Calculated properties

baddeleyite (ZrO₂), Ga_Zr–Si_Zr pair, charge 0, spin 1/2, about C1 symmetry, nucleus: Zr with 7 O at 2.04 to 2.36 Å, 2.16 Å from the atom with the most spin | PBEsol on HSE06 geometries (remark: a lower, rearranged state exists; the isotropic part is numerically unsure by about 3 MHz; the isotropic part lacks core polarization) | ⁹¹Zr Fermi contact term A_iso 7.32 MHz
ordered Hf₀.₅Zr₀.₅O₂ [No. 7], Al_Zr–Sc_Hf pair, polar orthorhombic phase, Hf and Zr in alternate (001) planes, charge -1, spin 1/2, about C1 symmetry, nucleus: Zr with 7 O at 2.01 to 2.41 Å, 2.41 Å from the atom with the most spin | DD-PBE0 on HSE06 geometries (remark: this charge is never the stable one; the isotropic part is numerically unsure by about 3 MHz; the isotropic part lacks core polarization) | ⁹¹Zr Fermi contact term A_iso 6.58 MHz